First-principles data

Rb₂HgC₄N₄ (I4₁/amd); DFT-r2SCAN; computed largest energy gap near the Fermi level 6.408 eV; computed gap between the highest occupied and lowest unoccupied levels 6.408 eV
ordered Cd₀.₂₅Hg₀.₇₅S₀.₅Te₀.₅ (Amm2), neutral S-on-Hg antisite defect (SHg) (site 2 of 2), 32-atom cell; DFT-HSE06; computed largest energy gap near the Fermi level 0.686 eV; computed gap between the highest occupied and lowest unoccupied levels 0.686 eV